Crystal  Space group  System  Functional  Remark  Result
initially bare Al(111), then modified (added Cl: 14.5 per nm²)  -  recoil ejection of Cl from the surface, kick along the outward normal to the Cl atom, which has 1 Cl-Al bond to the surface and is outermost, 0.83 nm² cell at 0 K  r²SCAN molecular dynamics  not checked against measurements  outward kinetic energy left to the Cl3Al once it has escaped (estimated after a recoil of 4.307 eV) 0.50 eV; outward kinetic energy left to the Cl3Al once it has escaped (estimated after a recoil of 5.336 eV) 1.21 eV; outward kinetic energy left to the Cl3Al once it has escaped (estimated after a recoil of 5.939 eV) 1.49 eV; outward kinetic energy left to the Cl once it has escaped (estimated after a recoil of 7.371 eV) 0.24 eV
4H-SiC  P63mc  Si on C's site next to Ti on Si's site, 4H polytype, charge 0, C3v symmetry, atom: the defect's Si, with 3 Si and 1 Ti as neighbours  r2SCAN  -  on-site force constant (stiffest axis, with all other atoms held) 23.2 eV/Å²; on-site force constant (middle axis, with all other atoms held) 23.0 eV/Å²; on-site force constant (softest axis, with all other atoms held) 22.8 eV/Å²
zincite (ZnO)  -  Pb-on-Zn substitution, in its lowest form at each charge  HSE06  not checked against measurements  transition level above the valence band top at a hydrostatic volume change of -1.5% (+1/0) 1.464 eV; transition level above the valence band top at a hydrostatic volume change of +1.5% (+1/0) 1.462 eV; transition level above the valence band top at -2% biaxial strain in the (001) plane (+1/0) 1.403 eV; transition level above the valence band top at +2% biaxial strain in the (001) plane (+1/0) 1.510 eV; transition level above the valence band top at -1% strain under uniaxial stress along [100] (+1/0) 1.439 eV; transition level above the valence band top at +1% strain under uniaxial stress along [100] (+1/0) 1.455 eV
anatase TiO2  I41/amd  Zn on Ti's site, net spin 1 μB at charge +1 and 0 μB at charge 0  HSE06 + one-dimensional multiphonon theory  the same atoms are lower as another defect; the host also self-traps holes; from an extrapolated curve; such values missed their lab check badly, and real capture can be far faster  direct multiphonon capture cross-section at 300 K (hole capture at charge 0) 4.8e-15 cm²; direct multiphonon capture cross-section at 150 K (hole capture at charge 0) 6.1e-15 cm²; direct multiphonon capture cross-section at 450 K (hole capture at charge 0) 4.2e-15 cm²; direct multiphonon capture coefficient at 300 K (hole capture at charge 0) 4.6e-08 cm³/s; activation energy of the capture cross-section near 300 K (hole capture at charge 0) -0.01 eV
diamond-cubic Ge  -  As-B pair (As_Ge–B_Ge), at the measured lattice, charge 0, C3v symmetry  PBEsol  -  mean distance from B to 3 Ge neighbours (for the defect's B, 64-site cell, one k-point) 2.148 Å
near-interface V_O for SiO2 on polar 4H-SiC faces, model 3  -  0.7 Å into the amorphous SiO2 from interface 1, the Si face, (0001), of 4H-SiC against SiO2, total charge 0, reaction: among the atoms of Si-Si + H2, a step that breaks H-H and forms Si-H and Si-H  r²SCAN + transition-state theory with a kT/h prefactor  one path at one site in one model; a more direct path may be much lower; not checked against measurements  log10 of the zero-point-corrected forward rate per second (at 125 °C) -3.3; log10 of the zero-point-corrected forward rate per second (at 400 °C) 3.6; log10 of the zero-point-corrected reverse rate per second (at 125 °C) -26.4; log10 of the zero-point-corrected reverse rate per second (at 400 °C) -10.1
Si(111), with one OH on each top Si atom  -  removal of one surface atom as Si(g), 1.15 nm² cell  RPBE//r²SCAN+rVV10  not checked against measurements; an upper bound  removal energy (at the easiest site found, with any ligands taken from the surface) 6.37 eV
rearranged form of bare monoclinic ZrO2(001), after replacing 11.2 O per nm² by S  -  reaction O(surface) + H2S(g) → S(surface) + H2O(g), 1.07 nm² cell  r²SCAN+rVV10  not checked against measurements; a rebuilt layer, which a real surface needn't reach  mean reaction energy (from zero up to this coverage) 0.29 eV; mean reaction energy (from 8.4 per nm² up to this coverage) 0.61 eV